DFT results

At the PBEsol + dilute-defect thermodynamics with r²SCAN vibrations level, Si vacancy in ZrSi (space group Cmcm) (remark: the same calculation in r2SCAN missed its lab check on diffusion in compounds) shows a lg cd at thermal equilibrium, 400 °C, stoichiometric material, cd per lattice site of -17.7, a log₁₀ of the thermal-equilibrium defect concentration per lattice site at 400 °C for an 0.2 at.% Si excess of -26.5 and a log₁₀ of the thermal-equilibrium defect concentration per lattice site at 400 °C for an 0.2 at.% Zr excess of -2.4.
At the CCSD(T)//ωB97X-D3(BJ) level, the DEA reaction of an isolated Co(O2CH) molecule yielding Co⁻ and neutral O2CH (remark: not checked against measurements) shows a thermodynamic threshold (T = 0 K) of 3.23 eV.
According to r²SCAN + harmonic transition-state theory, N diffusing interstitially in platinum (space group Fm-3m) (N2 atmosphere at 1 bar, treated as a dilute solid solution with no compound precipitation) (remark: this method missed its lab check on diffusivities; run without spin, though r2SCAN would give the crystal moments) has a log10 permeability in atoms/(m·s) at 100 °C of -32.7, a log10 permeability in atoms/(m·s) at 400 °C of -10.0 and a log10 permeability in atoms/(m·s) at 800 °C of 0.6.
According to RPBE//rev-vdW-DF2, the deposition of solid Ir from IrH(PF3)4 vapor and 9/2 equiv of O3 gas with release of 4 POF3, 9/2 O2 and 1/2 H2O as gases (remark: this method missed its lab check, putting depositions too far uphill) has a reaction energy (electronic) of -16.41 eV, a Gibbs reaction energy at 200 °C, all gases at 1 bar each of -18.60 eV, a Gibbs reaction energy at 300 °C, all gases at 1 bar each of -19.07 eV and a Gibbs reaction energy at 400 °C, all gases at 1 bar each of -19.52 eV.
At the HSE06 level, substitutional F on the O site neighboring substitutional N on the O site in cubic indium oxide (charge +1, spin 1/2, about C1 symmetry, nucleus: F with 4 In at 2.28 to 2.37 Å, part of the defect, 2.72 Å from the atom with the most spin) shows a spin density integrated over the atom's Voronoi cell of 0.014 electrons and a p contribution to the site's PAW-sphere spin magnetisation of 0.009 electrons.
At the TASK level, the oxygen vacancy after N addition in the near-interface region of Al2O3 (amorphous) on In2O3(001) (bixbyite) (a-Al2O3 side of interface 1, d = 0.1 Å) (remark: one site in one model; a metastable level in HSE06; the same calculation in HSE06 missed its lab check) shows an ε(0/-1) relative to the valence band maximum of bixbyite In2O3 of 1.19 eV.
At the r²SCAN+rVV10 level, a single Ti adatom on suspended graphene containing a divacancy with its 4 edge atoms alternately replaced by N and O (at the energy maximum along the penetration reaction coordinate) (remark: the spin state depends on the k-mesh) shows a Hirshfeld magnetic moment of Ti of 1.64 μ_B and a net spin moment of 2 μ_B.
At the r²SCAN+rVV10//rev-vdW-DF2 level, Al(N(CH3)2)3 adsorbed on Al-terminated Al3Ti(110) (remark: the same calculation in rev-vdW-DF2 missed its lab check) shows an adsorption energy ΔE_ads (exothermic negative) of -2.85 eV and an E_f (vs. Al(s), CH4(g), NH3(g), H2(g)) of 2.87 eV.
According to PW6B95-D3(BJ)//ωB97X-D3(BJ), the reactant complex of the gas-phase protolysis Al(CH3)3 + N2H4 → Al(NH2NH)(CH3)2 + CH4 (singlet) (remark: not checked against measurements) has an enthalpy at 298 K with respect to the infinitely separated reactants of -100.0 kJ/mol.
At the DD-PBE0 level, diffusion of the Ge interstitial or interstitialcy along the Σ5 (210)[001] symmetric tilt grain boundary in diamond-cubic Si (charge state 0) (remark: not checked against measurements) shows a defect formation energy difference ΔEf (segregated minus in bulk Si, negative if bound) of -1.37 eV.
At the PBE0-D3(BJ)//ωB97X-D3(BJ) level, gaseous RhCp(thf) (name: (cyclopentadienyl)(tetrahydrofuran)rhodium) (remark: not checked against measurements; a ground state's spin is unsure) shows an EA_ad (anion is a loosely bound fragment complex) of 0.16 eV and a vertical photodetachment energy of the anion (loosely associated fragments) of 0.88 eV.
At the detailed balance with unit sticking on rev-vdW-DF2 level, N2H4 adsorbed on Ni(111) (remark: this method missed its lab check on binding energies) shows a common logarithm of the desorption rate coefficient k_des in s⁻¹ at 200 °C of 4.2, a common logarithm of the desorption rate coefficient k_des in s⁻¹ at 300 °C of 6.4 and a common logarithm of the desorption rate coefficient k_des in s⁻¹ at 400 °C of 7.9.